First-principles data

## AsGa (F-43m), Ga-site Ni at the Ga core of the 90° Lomer dislocation, Burgers vector 1/2⟨110⟩, line along ⟨110⟩, glide plane (001), core structure: 5/7 ring, one defect per 16.0 Å of line
DFT (r2SCAN) results
remark: not checked against measurements; the crystal between the cell's cores is strongly sheared
transition level above the bulk valence band (0/-1, in the bulk): 0.29 eV